First-principles data

orthorhombic ordered Hf0.25Zr0.75O2 (No. 38), +1.5% (001) biaxial strain by DFT-PBE -> strain energy 7.978 meV per atom, ⟨σ∥⟩ (tension positive) 7.657 GPa